Simulation summary

| Formula | Symmetry | Theory | Result |
|---|---|---|---|
| Pb2CuCl6 | P21/c | r2SCAN+U+rVV10 | per-atom electron population of the occupied Pb(6s) states 2.0; lead 6s band centre (filled states only, valence band top at zero) -5.82 eV; per-atom electron population of the occupied Pb(6p) states 1.2; per-atom electron population of the occupied Cu(3d) states 9.3; copper 3d band centre (filled states only, valence band top at zero) -3.37 eV; per-atom electron population of the occupied Cl(3p) states 5.5 |
| C10H8CoN8O2 | P-1 | DFT-HSE06 | calculated direct band gap 2.98 eV |